Calculated properties

| Compound | Space group | Method | Result |
|---|---|---|---|
| C4H11BBrF4N | No. 11 | r2SCAN+rVV10 | electron effective mass at 3° from the a axis 2.1 m_0; effective electron mass in the b direction 4.0 m_0; effective mass of electrons at an angle of 3° to the normal of the ab plane 17 m_0 |
| scandium(III) selenide | No. 163 | r2SCAN meta-GGA | electron effective mass in the ab plane 1.0 m_0; electron effective mass along c 1.8 m_0 |
| Ca3P4 | Fdd2 | r2SCAN meta-GGA | electron effective mass along c 0.49 m_0; effective electron mass in the b direction 0.49 m_0; effective electron mass in the a direction 1.5 m_0 |
| Rb5YO4 | No. 59 | r2SCAN+rVV10 | effective electron mass in the a direction 0.45 m_0; effective electron mass in the b direction 0.47 m_0; electron effective mass along c 0.50 m_0 |